Calculations on a missing As atom with added H near the Al₂O₃-on-Ga-terminated-GaAs(001) interface (1.7 Å from interface 1 into the GaAs, whose upper (001) face is cation-terminated and abuts Al₂O₃) with HISS (remark: one site in one model; shallow levels aren't counted; the passivant doesn't stay bonded at the defect; includes a wider rearrangement of the stack; its depth differs with its charge) yield a thermodynamically stable charge state for EF at the GaAs valence band maximum of 2 e and a stable charge state at the CBM of GaAs of 0.00 e.